Calculated properties

Task: estimate the PBEsol result for monoclinic CdHgZn2Se4 (Cm, #8) (uniaxially strained by +1% along [100]).
Answer: lowest optical phonon at the zone centre (negative if imaginary) 24.29 cm⁻¹

Task: estimate the PBEsol result for trigonal CsYS2O8 (P-3m1, #164) (with the lattice vectors of CsScS2O8).
Answer: lowest optical phonon at the zone centre (negative if imaginary) -106.4 cm⁻¹, mean electronic relative permittivity 2.548, long-wavelength refractive index (mean over directions) 1.596 and birefringence (extraordinary less ordinary index) -0.001

Q: What does PBEsol give for Cr3Si-type Ti3Pt ([001]–[110] shear strain: +4.5%)?
A: The lowest optical phonon at the zone centre (negative if imaginary) is 113.9 cm⁻¹.

Q: What does HSE06 give for tetragonal Cs4H3F (I4/mmm, #139)?
A: The lowest optical phonon at the zone centre (negative if imaginary) is 38.49 cm⁻¹.

Q: What does PBEsol give for Ba4Bi2O (I4mm)?
A: The lowest optical phonon at the zone centre (negative if imaginary) is 42.70 cm⁻¹, the mean lattice thermal conductivity at 300 K is 1.128 W/(m K), the lattice thermal conductivity across the c axis at 300 K is 1.369 W/(m K), the lattice thermal conductivity along the c axis at 300 K is 0.647 W/(m K) and the mean lattice thermal conductivity at 300 K with a single isotope of each element is 1.130 W/(m K).

Q: What does PBEsol give for rhombohedral Ba2Rh2Al (R-3m, #166)?
A: The lowest optical phonon at the zone centre (negative if imaginary) is 35.22 cm⁻¹.

Task: estimate the HSE06 result for CaS2 (Cmcm).
Answer: lowest optical phonon at the zone centre (negative if imaginary) -53.95 cm⁻¹

Q: What does r2SCAN give for orthorhombic BaSrLa2Au8 (Immm, #71)?
A: The lowest optical phonon at the zone centre (negative if imaginary) is 33.43 cm⁻¹.